Computed values

Calculations on the (11-20) surface of BAlN2 in P3m1 (5.7 Å film) with DFT (PBEsol) yield a calculated band gap E_g of 2.30 eV.